First-principles data

[HSE06] tetragonal AlZr2Au3 (P4/mmm), in the MgZr2Au3 lattice: computed electronic band gap = 0.00 eV
[MACE-MPA-0 (machine-learned potential)] tetragonal KCuO (I4/mmm) (remark: without LO-TO splitting): highest Γ-point phonon frequency = 580 cm⁻¹
[HSE06] tetragonal AuRhCu2 (P4/mmm) (remark: doubtful: it relaxed to a cell whose proportions differ from the given one's by over 8%): computed electronic band gap = 0.00 eV
[TASK] monoclinic Ca2N2S (C2/c), uniaxial strain ∥ [010]: -0.8%: average DOS within approximately ±0.2 eV of the Fermi level = 0.452 states/eV per atom
[LDA] cubic NiAlP (F-43m): incompressibility = 159 GPa
[r²SCAN+D3(BJ)] NbTe2Br2 (P-1): cell length a = 6.798 Å, cell parameter along the b axis = 7.034 Å, c-axis lattice parameter = 7.783 Å, density = 5.719 g cm⁻³, ⟨d_NN⟩ = 2.733 Å, shortest Br nearest-neighbour distance = 2.786 Å
[LDA] hexagonal SrCuAs (P63/mmc): lowest ω_opt(Γ) (< 0 if imaginary) = 82.56 cm⁻¹
[PBEsol] Cd3HgSb4As4 (R3m), +4.5% biaxial strain in the (0001) plane: volume = 25.7 A^3/atom
[r²SCAN+D3(BJ)] trigonal Hf2SnS3Se3 (P3m1): formation enthalpy = -1.29 eV/atom
[r²SCAN+SOC] Hf4Al2Si3Ge (Cm): volume = 16.8 A^3/atom
[CHGNet 0.3.0 (machine-learned potential)] cubic Y2ZnIn (Fm-3m), (110) in-plane biaxial strain of +1.5%: strain energy per atom = 1.275 meV/atom, average of the two in-plane principal stresses (tension taken as positive) = 0.534 GPa
[r²SCAN+D3(BJ)] Y2H2SeS3 (Pm), -1.5% uniaxial strain along [010]: lowest ω_opt(Γ) (< 0 if imaginary) = 62.54 cm⁻¹
[PBEsol] orthorhombic ordered Zr0.75Ti0.25N (Pmm2): formation enthalpy = -1.83 eV/atom
[PBEsol] tetragonal SrAu2ZnGa (I-4m2): in-plane ρ_0 × λ (⊥ c) = 9.384 10⁻¹⁶ Ω m², ρλ product along [001] = 25.76 10⁻¹⁶ Ω m², ν_VRH = 0.402, longitudinal sound velocity v_l (polycrystalline) = 3.180 km s⁻¹, isotropic aggregate V_S = 1.285 km s⁻¹, θ_D from elastic constants = 156.9 K
[MACE-MPA-0 (machine-learned potential)] orthorhombic ordered PbSnSe1.5Te0.5 (Pmmm): volume = 30.3 A^3/atom
[MACE-MPA-0 (machine-learned potential)] tetragonal Mg2Zr2Zn (I4/mmm): C44 = 57.92 GPa, ν_VRH = 0.287, longitudinal sound velocity v_l (polycrystalline) = 4.582 km s⁻¹, isotropic aggregate V_S = 2.504 km s⁻¹, θ_D from elastic constants = 303.1 K